{"compound": "CCHCHCO(a) → CHCHC(a) + CO(a) on the ruthenium (0001) surface", "method": "harmonic transition-state theory on rev-vdW-DF2", "remark": "this method missed its lab check on barriers; the saddle is mainly another motion than the bond's breaking", "log10(k_f/s⁻¹) at 200 °C": 5.0, "log10(k_f/s⁻¹) at 300 °C": 6.5, "log10(k_f/s⁻¹) at 400 °C": 7.5, "300 °C reverse rate constant per site at unit coverages, log10(k/s⁻¹)": 2.2}
{"compound": "decomposition step of surface-bound cyclic CCH2CH2CHCHCH2CHCH to cyclic CCCH2CH2CHCHCH2CH plus adsorbed H on Rh(211)", "method": "harmonic transition-state theory on r2SCAN+rVV10//rev-vdW-DF2", "remark": "the same calculation in rev-vdW-DF2 missed its lab check on barriers; the slab's lower magnetic state isn't used", "log10(k_f/s⁻¹) at 200 °C": 9.2, "log10(k_f/s⁻¹) at 300 °C": 10.0, "log10(k_f/s⁻¹) at 400 °C": 10.5, "300 °C reverse rate constant per site at unit coverages, log10(k/s⁻¹)": 5.9}
{"compound": "MoO2(CH3)I(a) → MoO2I(a) + CH3(a) on the molybdenum (110) surface", "method": "harmonic transition-state theory on rev-vdW-DF2", "remark": "this method missed its lab check on barriers; the barrier may be too low, as DFT didn't follow the whole path", "log10(k_f/s⁻¹) at 200 °C": 10.1, "log10(k_f/s⁻¹) at 300 °C": 10.6, "log10(k_f/s⁻¹) at 400 °C": 11.0}